Calculated properties

formula; symmetry; case; method; remark; substitution energy [eV]
monoclinic Y2ZnGeN4; Pm; S-on-N substitution (next to 2 Ge), 1 in 16; DFT (LDA); doubtful: it includes the strain energy of another functional's geometry; -1.42
tetragonal ZrPd7As2; I4/mmm; Nb-on-Zr substitution, 1 in 5; MACE-MPA-0 (machine-learned potential); -; 1.78
NaCl-type SrO; -; Lu-on-Sr substitution, 1 in 16; DFT-PBEsol; -; 0.02
tetragonal HfPt2Ni; P4/mmm; Sc-on-Hf substitution, 1 in 8; r²SCAN+rVV10; -; -0.34